| Crystal | Space group | Theory | net magnetization [μB per atom] |
|---|---|---|---|
| Ag2AsBaS4 | I222, orthorhombic | r2SCAN+rVV10 | 0.00 |